cubic LiCdPtSn in F-43m, cubic
functional: DFT-PBEsol
elastic constant C44: 56.34 GPa
Poisson's ratio (Hill average): 0.363

γ-TiAl
functional: EAM (force field)
elastic constant C44: 27.49 GPa
Poisson's ratio (Hill average): 0.355
longitudinal speed of sound in a polycrystal: 5.293 km/s
transverse speed of sound in a polycrystal: 2.511 km/s
elastic Debye temperature: 324.7 K
observed: TiAl (γ, P4/mmm): Poisson's ratio 0.238

tetragonal VCoNiSi6 in I4mm, tetragonal
functional: MACE-MPA-0 (machine-learned potential)
elastic constant C44: 74.96 GPa
Poisson's ratio (Hill average): 0.326
longitudinal speed of sound in a polycrystal: 6.965 km/s
transverse speed of sound in a polycrystal: 3.539 km/s
elastic Debye temperature: 491.5 K

rhombohedral ordered Ge1.5Si1.5N4 in R-3m, rhombohedral
functional: PET-MAD-S 1.6+D3(BJ) (machine-learned potential)
elastic constant C44: 187.7 GPa
Poisson's ratio (Hill average): 0.193
Vickers hardness (empirical estimate): 32.13 GPa
longitudinal speed of sound in a polycrystal: 10.06 km/s
transverse speed of sound in a polycrystal: 6.209 km/s
elastic Debye temperature: 984.0 K

hexagonal FePt2Ni in P-6m2, hexagonal
functional: EAM (force field)
elastic constant C44: 42.99 GPa
Poisson's ratio (Hill average): 0.398
longitudinal speed of sound in a polycrystal: 4.050 km/s
transverse speed of sound in a polycrystal: 1.665 km/s
elastic Debye temperature: 242.0 K

tetragonal ZrGeTe in P4/nmm, tetragonal
functional: DFT-r2SCAN
elastic constant C44: 25.61 GPa
Poisson's ratio (Hill average): 0.164
longitudinal speed of sound in a polycrystal: 3.620 km/s
transverse speed of sound in a polycrystal: 2.294 km/s
elastic Debye temperature: 261.3 K

rhombohedral ordered Zr1.5Ti1.5Hg in R32, rhombohedral
functional: PET-OMat-S (machine-learned potential)
elastic constant C44: 73.67 GPa
Poisson's ratio (Hill average): 0.261
longitudinal speed of sound in a polycrystal: 4.727 km/s
transverse speed of sound in a polycrystal: 2.687 km/s
elastic Debye temperature: 328.4 K

trigonal Pb2HgS2Te in P3m1, trigonal
functional: PET-OMAD-S (machine-learned potential)
elastic constant C44: 11.27 GPa
Poisson's ratio (Hill average): 0.389
longitudinal speed of sound in a polycrystal: 2.053 km/s
transverse speed of sound in a polycrystal: 0.875 km/s
elastic Debye temperature: 94.65 K